DFT results

K2C4N4IBr (C2/m) | GGA-PBEsol | calculated band gap: 4.53 eV
zinc metatitanate (Cmc21) | r2SCAN+rVV10 | calculated band gap: 2.77 eV; vs expt.: ZnTiO3 (R-3): band gap 3.06 eV
Cd2MgS2Te (Imm2) | vdW-DF2 | calculated band gap: 0.45 eV
RbCrS2 (R3m), +2% biaxial strain in the (10-10) plane | HSE06 hybrid DFT | calculated band gap: 2.28 eV
AgZnSbO4 (I-4) | HISS | calculated band gap: 3.20 eV
aluminium monotelluride (R3m) | DFT-LDA | calculated band gap: 0.58 eV
ZrNb2Al2 (P4/mbm) | HSE06 hybrid DFT | calculated band gap: 0.00 eV
Sb4Se3 (R-3m) | HSE06+D3(BJ) | calculated band gap: 0.00 eV